{"formula": "indium gallium zinc oxide (InGaZnO₄)", "sg": "P2/m, monoclinic", "case": "point defect Nᵢ, Ga and Zn ordered in rows, charge +1, spin 1, about Cs symmetry, nucleus: N with 1 O at 1.24 Å and 2 In at 2.26 Å, part of the defect and with the most spin", "xc": "r2SCAN on HSE06 geometries", "remark": "this charge is never the stable one; in a test radical the isotropic part was over 25% off the all-electron value", "¹⁴N isotropic hyperfine coupling constant [MHz]": 36.6, "b(¹⁴N) in A∥ = a + 2b [MHz]": -17.2}
{"formula": "amorphous 3:1:1 indium-gallium-zinc oxide", "case": "Ga atom (neighbours O at 1.88, 1.96, 1.96 and 2.01 Å; H at 1.66 Å; nearest metal In at 2.95 Å; 1.66 Å from the defect) at an O vacancy holding one H (charge -1; as H on metal; the missing O was bonded to 3 In and 1 Ga; nearest metals Ga at 1.4 Å, In at 2.0 Å, In at 2.5 Å, In at 3.6 Å and Ga at 3.9 Å)", "xc": "HSE06 ΔSCF on r2SCAN geometries", "remark": "not checked against measurements; a learned potential made the glass; metals trap two of the electrons, and in HSE06 such forms are almost never as stable as charge +1; without the cell's charged background, about 0.2 eV higher per unit of positive charge", "Ga 2p core-level shift (CLS) from the mean Ga binding energy in the pristine film [eV]": -0.28}
{"formula": "alpha-quartz SiO₂", "sg": "P3₂21, trigonal", "case": "point defect C_O, total magnetic moment 2 μB for q = 0 and 1 μB for q = -1", "xc": "HSE06 + one-dimensional multiphonon theory", "remark": "from an extrapolated curve; depends on where the coupling is taken; such values missed their lab check badly, and real capture can be far faster", "direct non-radiative multiphonon capture cross-section for electrons at 300 K, defect initially in charge state 0 [cm²]": 1.4e-18, "direct non-radiative multiphonon capture cross-section for electrons at 150 K, defect initially in charge state 0 [cm²]": 8.4e-19, "direct non-radiative multiphonon capture cross-section for electrons at 450 K, defect initially in charge state 0 [cm²]": 3.3e-18, "electron trapping coefficient at 300 K via direct multiphonon emission, trap charge state 0 prior to capture [cm³/s]": 2.4e-11, "activation energy of the electron capture cross-section near 300 K, charge state 0 [eV]": 0.04}
{"formula": "wurtzite GaN", "sg": "P6₃mc, hexagonal", "case": "point defect Ge_N, total magnetic moment 1 μB for q = 0 and 0 μB for q = -1", "xc": "DFT-HSE06", "generalised configuration coordinate offset ΔQ between the 0 and -1 charge states [amu^½ Å]": 1.58, "maximum displacement of any atom between the q = 0 and q = -1 geometries [angstrom]": 0.08}
{"formula": "amorphous Si3N4 with 4.3 NH2 and 4.3 NH per nm²", "case": "reaction N-H* + Hf(OtBu)4 → N-Hf(OtBu)3* + tBuOH (Hf(OtBu)4 = tetrakis(tert-butoxo)hafnium) at a full inhibitor layer of acetic acid (bound by AcOH + NH2* → C2H3O2* + NH3; 4.3 per nm²), 1.16 nm² cell, gas at 10 Pa", "xc": "transition-state theory on optB88-vdW//r2SCAN+rVV10", "remark": "not checked against measurements; crowded by its periodic images; from a constrained structure, not a true saddle; its edge-sharing tetrahedra may be unusually reactive; one patch of a glass that a learned potential made; the slab has a lower form; with estimated vibrations", "Arrhenius activation energy referenced to the adsorbed state at 250 °C [eV]": 2.50, "decadic logarithm of the rate coefficient in s⁻¹ for reaction out of the adsorbed state at 250 °C": -14.1}
{"formula": "vitreous MgSiO₃", "case": "reaction Mg-O + H2O → Mg-OH + H-O of one molecule with one Mg-O bond, one representative bond of length 1.99 Å between the attacked Mg (bound to 5 O) and the departing O (bound to 1 Si and 2 Mg, at 121° and 145° to the bond)", "xc": "transition-state theory on r2SCAN+rVV10", "remark": "not checked against measurements; a learned potential made the glass; other bonds change too; may be several orders of magnitude too high; the search is unsure in glasses with a metal; rough, as the saddle's unstable mode wasn't resolved; the attacked bond doesn't fully break; the product is barely a minimum; no tunnelling or back reaction", "common logarithm of the rate per bond in s⁻¹ at sorption equilibrium with 1 bar of gas at 25 °C": -4.0}
{"formula": "otherwise H-covered Si(110)", "case": "band of the bend of SiH bonded to three Si (4 modes per cell) at the reacting site before the step SiH2Cl2(g) → SiH2Cl* + Cl* (at two bonded surface atoms (bare Si and bare Si)), 1.3 nm² cell", "xc": "r2SCAN+rVV10", "harmonic vibrational frequency of the band's lowest mode [cm^-1]": 605, "harmonic frequency ω of the band's highest-frequency mode [cm^-1]": 642}
{"formula": "perovskite SrHfO3", "case": "(001) film at +3% biaxial strain, space group Pnma, pseudocubic axes a ≤ b", "xc": "DFT-PBEsol", "remark": "the same calculation in r2SCAN+rVV10 missed its lab check; r2SCAN+rVV10 missed a lab check of how strain shifts anatase's soft mode", "soft phonon frequency for polarization along a [cm^-1]": 86, "soft-mode frequency along the b axis [cm^-1]": 86, "soft-mode wavenumber along c [cm^-1]": 108, "fraction of the a-axis ionic permittivity due to the soft mode": 0.20, "proportion of the ionic dielectric response along b arising from the soft phonon": 0.20, "soft-mode dielectric strength normalised to the sum over all polar phonons (E ∥ c)": 0.39}
{"formula": "shorted MIM capacitor with a monoclinic (P21/c) Hf₀.₅Zr₀.₅O₂(001) dielectric and Ru(0001) electrodes", "case": "8 cation planes thick, ordered alloy, clamped to the polar phase's lattice, twofold axis a along the polar phase's long axis, hcp Ru strained to fit the film, abrupt single-domain model, at the narrower of its two interfaces", "xc": "r2SCAN+rVV10", "remark": "not checked against measurements; the electrode is strained by up to 5.9%", "density of atomic contacts across the interface between film-side Zr and electrode-side Ru [per nm²]": 11.4, "closest Zr(film)···Ru(electrode) contact [angstrom]": 3.02, "average Zr(film)–Ru(electrode) contact distance [angstrom]": 3.37}
{"formula": "O vacancy in amorphous In–Ga–Zn–O with a cation ratio In:Ga:Zn of 1:1:4", "case": "S1 (156-atom structural model)", "xc": "HSE06 + transition-state theory with r2SCAN prefactors", "remark": "a learned potential made the glass; not checked against measurements", "Arrhenius Ea of defect diffusivity D, charge +2, 100–400 °C [eV]": 1.67, "log10 of the diffusion pre-exponential factor D0 in cm²/s, charge state +2, 100 to 400 °C": -1.6}
{"formula": "4H-SiC", "case": "V_C–Si_C, 4H polytype, charge +2, on the C site with 4 Si at 1.89 Å, atom: Si with 4 Si at 2.15 to 2.20 Å, part of the defect", "xc": "PBEsol ΔSCF on r2SCAN geometries", "remark": "such values missed their lab check; the frozen core may make Si's shifts 10 to 20% too large", "ΔEB(Si 2p) relative to the perfect-crystal Si site average [eV]": -1.79}
{"formula": "amorphous indium-zinc oxide (1:3 In:Zn)", "case": "O atom (bonded to 2 In and 2 Zn; 3.12 Å from the defect) at an O vacancy holding one H (charge -1; as H on metal; the missing O was bonded to 1 In and 3 Zn; nearest metals Zn at 1.5 Å, Zn at 1.8 Å, In at 2.0 Å, Zn at 2.5 Å and Zn at 3.1 Å)", "xc": "LAK on r2SCAN geometries", "remark": "such values missed their lab check; a learned potential made the glass; it may ionize in a larger cell; metals trap two of the electrons, and in HSE06 such forms are almost never as stable as charge +1", "C_Q(¹⁷O) [MHz]": 1.76}